Within r²SCAN with HSE06 band edges, Cl on O's site in Bi2Pt2O7 (Fd-3m) (site 48f at 0.42 0.12 0.12) (remark: further charges may be stable) is found to have a number of unpaired electrons per defect of charge +1 of 0.00 and a number of unpaired electrons per defect of charge 0 of 1.
O on I's site in Na2PbI4 (Cmmm) (site 4g at 0.24 0 0) was studied in r²SCAN+rVV10 with HSE06 band edges (remark: further charges may be stable), where its number of unpaired electrons per defect of charge 0 equals 1 and its number of unpaired electrons per defect of charge -1 equals 0.00.
Within r²SCAN with HSE06 band edges, interstitial Al in Al2Mo3O12 (Pbcn) (remark: further charges may be stable) is found to have a number of unpaired electrons per defect of charge +3 of 0.00, a number of unpaired electrons per defect of charge +2 of 1 and a number of unpaired electrons per defect of charge 0 of 1.
A vacancy on the Mo sublattice in hexagonal MoS₂ (#194) was studied in r²SCAN+rVV10 with HSE06 band edges (remark: The perfect crystal gains by a distortion that a defect or a carrier set off in another calculation, so it is probably unstable at 0 K, and these numbers are for the undistorted form), where its number of unpaired electrons per defect of charge -1 equals 1 and its number of unpaired electrons per defect of charge -4 equals 0.00.
Within r²SCAN+rVV10 with HSE06 band edges, Sb on Al's site in In3AlSb4 (I-42m) is found to have a number of unpaired electrons per defect of charge +2 of 0.00, a number of unpaired electrons per defect of charge +1 of 1 and a number of unpaired electrons per defect of charge 0 of 0.00.
Bi vacancy in Ca4Bi2O (I4/mmm) was studied in r²SCAN+rVV10 with HSE06 band edges, where its number of unpaired electrons per defect of charge +2 equals 1, its number of unpaired electrons per defect of charge +1 equals 0.00 and its number of unpaired electrons per defect of charge 0 equals 1.
Within r²SCAN+rVV10 with HSE06 band edges, a Sn-for-Bi substitution in orthorhombic InBiBa₂Se₅ (#36) is found to have a number of unpaired electrons per defect of charge +1 of 0.00, a number of unpaired electrons per defect of charge 0 of 1 and a number of unpaired electrons per defect of charge -1 of 0.00.
Within r²SCAN with HSE06 band edges, a vacancy on the Zr sublattice in tetragonal Zr₃GeO₈ (#121) (4d site at (0, 0.5, 0.25)) is found to have a number of unpaired electrons per defect of charge -4 of 0.00.
A vacancy on the O sublattice in tetragonal ZrSiO₄ (#141) was studied in r²SCAN with HSE06 band edges (remark: further charges may be stable), where its number of unpaired electrons per defect of charge +2 equals 0.00, its number of unpaired electrons per defect of charge 0 equals 0.00, its number of unpaired electrons per defect of charge -1 equals 1 and its number of unpaired electrons per defect of charge -2 equals 2.
Within r²SCAN with HSE06 band edges, a F-for-O substitution in fergusonite NbYO₄ (frac. coords [0.16, 0.29, 0.66], Wyckoff symbol 8f) (remark: further charges may be stable) is found to have a number of unpaired electrons per defect of charge +1 of 0.00, a number of unpaired electrons per defect of charge 0 of 1 and a number of unpaired electrons per defect of charge -1 of 0.00.
A Ga-for-Sn substitution in orthorhombic Sn₂Al₂Ca₂O₉ (#60) was studied in r²SCAN with HSE06 band edges, where its number of unpaired electrons per defect of charge +2 equals 1, its number of unpaired electrons per defect of charge +1 equals 0.00, its number of unpaired electrons per defect of charge 0 equals 1 and its number of unpaired electrons per defect of charge -1 equals 0.00.
Within r²SCAN with HSE06 band edges, a C-for-Si substitution in orthorhombic Ba₂Si (#62) (remark: further charges may be stable) is found to have a number of unpaired electrons per defect of charge +2 of 2 and a number of unpaired electrons per defect of charge +1 of 1.